Computed values

With DFT (r2SCAN), we obtain for BaMg$_9$Zn$_2$ (I4$_1$/amd) a quadrupole coupling size (Zn) of 6.48 MHz and a highest NQR line (Zn) of 1.74 MHz.
With DFT (r2SCAN), we obtain for Ca$_2$LaCu (P4mm) a quadrupole coupling size (Cu) of 1.59 MHz and a highest NQR line (Cu) of 0.794 MHz.
Calculations on Ba$_2$Mg$_3$Cd (P6$_3$/mmc) with DFT (r2SCAN) yield a quadrupole coupling size (Mg) of 0.288 MHz, a highest NQR line (Mg) of 0.083 MHz, a field gradient Vzz (Cd) of -1.99 ×10²¹ V/m² and a field gradient's asymmetry (Cd) of 0.00.
With DFT (r2SCAN), we obtain for BaMgPdGe$_2$ (I$\bar{4}$m2) a quadrupole coupling size (Mg) of 0.889 MHz, a highest NQR line (Mg) of 0.267 MHz, a field gradient Vzz (Pd) of 1.13 ×10²¹ V/m², a field gradient's asymmetry (Pd) of 0.00, a quadrupole coupling size (Pd) of 18.1 MHz and a highest NQR line (Pd) of 5.43 MHz.